Calculated properties

SOGGA run on MgLu₂TiO₆ (space group P2₁/c) finished: hole mass (harmonic mean over directions) = 1.292 m_e
rev-vdW-DF2 run on CaHgBr₂ (space group R3̄m) finished: hole mass (harmonic mean over directions) = 1.586 m_e
r2SCAN meta-GGA run on Rb₂TeCl₂Br₄ (space group I4/m) finished: hole mass (harmonic mean over directions) = 1.392 m_e
rVV10 run on TeAsCl (space group Cmc2₁) finished: hole mass (harmonic mean over directions) = 0.604 m_e
HISS+SOC run on La2PbI2 (space group P-3m1), sheet, 3 layers (remark: doubtful: the gap is so narrow that the bands may be inverted) finished: hole mass (harmonic mean over directions) = 0.341 m_e
r2SCAN+rVV10 run on Fr2TeS2 (space group Cmc21) finished: hole mass (harmonic mean over directions) = 4.472 m_e
DFT (PBEsol) run on Cs₂Rb₂RhO₄ (space group Cm) (remark: doubtful) finished: hole mass (harmonic mean over directions) = 3.057 m_e
r2SCAN+D3(BJ) run on TiSnPtS₄Se₂ (space group Cm) finished: hole mass (harmonic mean over directions) = 0.616 m_e, energy of mixing from Sn2PtS4Se2 and Ti2PtS4Se2 in the Cm structure = 15.09 meV/atom